Computed values

| Formula | Space group | System | Theory | Remark | Result |
|---|---|---|---|---|---|
| tetragonal CdGaGeInN4 | I-4 | - | vdW-DF2 | - | volume 14.6 A^3/atom |
| hexagonal Gd-Ni-Al compound GdNiAl | P-62m | - | HSE06 | - | density of electronic states g(E) within roughly 0.4 eV on either side of the Fermi level 0.523 states/eV per atom; spin polarization near E_F 4.79 %; highest spin magnetic moment among all atomic sites 7.155 μB |
| orthorhombic AlBN2 | C222 | substitutional oxygen impurity at the nitrogen site (next to 4 B), under +3% of biaxial strain in the (110) plane ({100} on the underlying cubic axes), 1 in 16 | PBEsol | - | lattice parameter along the a axis 3.867 Å; cell length b 4.068 Å; cell parameter along the c axis 8.470 Å; average distance from the impurity site to the 4 nearest atoms 1.867 Å; relative change in mean atomic volume 0.625 % |
| BeZnS2 | Pna21 | (100) surface, 12.4 Å film | PBEsol | - | conduction band minimum below the vacuum level 3.08 eV |
| trigonal NbMoN (niobium molybdenum nitride) | P3m1 | (11-20) face, 6.2 Å film | PBEsol | - | E_surf 2.54 J m⁻² |
| rhombohedral Bi4La8SbTe3 | R-3m | neutral tellurium vacancy, 32-atom cell | r²SCAN | - | mean radial displacement of the defect's first coordination shell (positive outward) -0.015 Å; maximum change in position of a host atom 0.054 Å |
| tetragonal TaNb2Ge2 (tantalum niobium germanide) | P4/mbm | - | LDA (VWN) | - | calculated bandgap energy 0.00 eV |
| tetragonal Sc-Zr-Ru-Ag compound ScZrRuAg | P4mm | neutral zirconium vacancy, 32-atom cell | r²SCAN | - | mean radial displacement of the defect's first coordination shell (positive outward) -0.054 Å; maximum change in position of a host atom 0.264 Å |
| monoclinic TiTaO4 (titanium tantalum oxide) | P21/c | neutral tantalum on the titanium site, 36-atom cell | PBEsol+DMFT | - | largest persistent d-electron local moment in the paramagnet 0.924 μB; maximum instantaneous local moment of a d shell 1.391 μB |
| monoclinic Sr2AuBiO6 (strontium gold bismuth oxide) | C2/m | neutral interstitial bismuth, 50-atom cell | TASK | - | total spin moment m_s of the cell 1 μB; highest spin magnetic moment among all atomic sites 0.166 μB |
| VSCl | C2/m | sheet, 1 layer | HSE06+D3(BJ) | doubtful: this k-mesh is coarse for a metal | conduction band minimum below the vacuum level 4.96 eV |
| hexagonal Lu-Re compound LuRe2 (10-10) surface | P63/mmc | 4.6 Å film | HSEsol | - | density of electronic states g(E) within roughly 0.2 eV on either side of the Fermi level 0.636 states/eV per atom |
| michenerite (BiPdTe) | - | - | LDA | doubtful: it includes the strain energy of another functional's geometry | E_f -0.35 eV/atom |
| trigonal Sn2Se3 (tin sesquiselenide) | P-3m1 | - | r²SCAN+D3(BJ) | - | volume 26.1 A^3/atom |
| Nb2Cu | I4/mcm | - | r²SCAN | - | lattice parameter along the a axis 6.304 Å; cell parameter along the c axis 4.837 Å; calculated density 8.618 g/cc; ⟨d_NN⟩ 2.588 Å; minimum nearest-neighbour distance 2.418 Å |
| tetragonal BCaCo2P | I4mm | - | SevenNet-l3i5 (machine-learned potential) | - | volume 13.6 A^3/atom |